Simulation summary

## Si2CGe [Pmn21], uniaxial [010] strain of -1.2%
r2SCAN results
computed band gap: 0.00 eV

## NbWAsP [Imm2]
HSE06 results
formation energy: -0.61 eV/atom

## NiAg2 [I4/mmm]
r2SCAN results
formation energy: 0.23 eV/atom

## RbO [Immm]
vdW-DF2 results
computed band gap: 1.55 eV

## Ba2RuAgC [P4/mmm]
PBEsol results
shear modulus (Hill average): 22.54 GPa
Young's modulus (Hill average): 59.70 GPa
elastic constant C11: 92.78 GPa
elastic constant C12: 17.52 GPa
elastic constant C13: 26.57 GPa
elastic constant C33: 227.1 GPa

## W2SiGe3 [C2]
LDA results
remark: doubtful: it includes the strain energy of another functional's geometry
formation energy: 0.02 eV/atom

## CdZn3Hg2S5Se [Cm]
PBEsol results
bulk modulus: 66 GPa

## GaAl3As2Bi2 [P3m1]
PET-MAD-S 1.6 (machine-learned potential) results
remark: without LO-TO splitting
highest zone-center phonon frequency: 349 cm-1

## Ge3C [R3m]
PET-OMat-S (machine-learned potential) results
bulk modulus: 82 GPa

## Pd2RhIn3 [P-3m1]
HSE12s results
computed band gap: 0.00 eV

## Cu3Au-type PtCu3
AM05+SOC results
volume: 12.3 Å³/atom

## Mg2ZnCdSn2O8 [Imm2]
r2SCAN results
remark: doubtful
hole mass (harmonic mean over directions): 1.831 m_e

## Ni6Zn2N [Fm-3m]
PBEsol results
density of states within about 0.2 eV of the Fermi level: 0.662 states/eV per atom
shear modulus (Hill average): 66.84 GPa
Young's modulus (Hill average): 181.3 GPa
elastic constant C11: 277.4 GPa
elastic constant C12: 176.8 GPa
elastic constant C44: 80.89 GPa

## Sr2Pb [Fm-3m]
PET-OMAD-S (machine-learned potential) results
longitudinal speed of sound in a polycrystal: 2.650 km/s
transverse speed of sound in a polycrystal: 1.475 km/s
elastic Debye temperature: 140.1 K

## BaGeTeO6 [P-6c2]
SevenNet-l3i5 (machine-learned potential) results
volume: 15.2 Å³/atom

## ZnCdH2O2F2 [Pm]
r2SCAN results
mean electron effective mass: 0.39 m_e